Q: What does MACE-MPA-0 (machine-learned potential) give for a vanadium-for-manganese substitution in G-phase Al<sub>12</sub>Mn (1 in 4)?
A: The substitutional energy is -0.04 eV.

Task: estimate the MACE-MPA-0 (machine-learned potential) result for the Si<sub>Ge</sub> defect in monoclinic Sc<sub>3</sub>GeTe<sub>2</sub> [C2/c] (1 in 6).
Answer: substitutional energy 0.27 eV

Task: estimate the DFT-PBEsol result for the Li<sub>Zn</sub> defect (14-fold site) in tetragonal Zn<sub>3</sub>Cu<sub>2</sub>Nb [P4/mmm] (1 in 12) (remark: doubtful).
Answer: substitutional energy 0.04 eV

Task: estimate the BEEF-vdW result for the Bi<sub>Te</sub> defect (site 5 of 6) in trigonal Mo<sub>3</sub>HfSe<sub>2</sub>Te<sub>6</sub> [P3m1] (1 in 24) (remark: doubtful: it includes the strain energy of another functional's geometry).
Answer: substitutional energy 1.42 eV

Task: estimate the DFT-HSE06 result for Bi substituting for W in triclinic CuWO4 [P-1] (1 in 4) (remark: not the ground state).
Answer: substitutional energy 8.20 eV

Q: What does HSE06+D3(BJ) give for the Se<sub>S</sub> defect (site 6 of 8) in monoclinic TaZrHf<sub>2</sub>S<sub>8</sub> [Cm] (1 in 16)?
A: The substitutional energy is 0.51 eV.

Q: What does DFT-PBEsol give for the As<sub>Al</sub> defect in 2H delafossite AlAgO<sub>2</sub> (1 in 8)?
A: The substitutional energy is 6.56 eV.

Q: What does DFT-PBEsol give for Li substituting for Pd (site 2 of 3) in La2Pd4AgSi3 [P-4m2] (1 in 16)?
A: The substitutional energy is 1.17 eV.

Task: estimate the DFT-r2SCAN result for Sb substituting for Te (site 2 of 3) in Hf2STe3 [Pm] (1 in 12) (remark: doubtful: it includes the strain energy of another functional's geometry).
Answer: substitutional energy 1.71 eV

Task: estimate the DFT-HSE06 result for the Ir<sub>Sn</sub> defect in alpha-Sn (1 in 32) (remark: doubtful: it includes the strain energy of another functional's geometry).
Answer: substitutional energy 1.56 eV

Q: What does DFT-HSE06 give for the P<sub>N</sub> defect (next to 2 In, 3 Sc and 1 Y) in monoclinic InSc<sub>2</sub>Y<sub>3</sub>N<sub>6</sub> [Cm] (1 in 12)?
A: The substitutional energy is 1.89 eV.

Q: What does DFT-HSE06 give for the Pb<sub>Ga</sub> defect (8-fold site) in hexagonal Ga<sub>4</sub>Zr<sub>5</sub> [P6<sub>3</sub>/mcm] (1 in 16)?
A: The substitutional energy is 1.65 eV.

Q: What does DFT-PBEsol give for Co substituting for Cu (5-fold site) in CaCu2As2 [Cmme] (1 in 12)?
A: The substitutional energy is -0.42 eV.

Task: estimate the MS1 result for Au substituting for Co in CoTe [P4/nmm] (1 in 16) (remark: doubtful: it includes the strain energy of another functional's geometry).
Answer: substitutional energy 0.23 eV

Task: estimate the rev-vdW-DF2 result for the As<sub>Ni</sub> defect in cubic NiTi<sub>2</sub> [Fd-3m] (1 in 8) (remark: doubtful: it includes the strain energy of another functional's geometry).
Answer: substitutional energy -1.04 eV

Task: estimate the PET-OMAD-S (machine-learned potential) result for the In<sub>Ru</sub> defect in orthorhombic AgNiRu<sub>2</sub> [Cmmm] (1 in 18).
Answer: substitutional energy -1.16 eV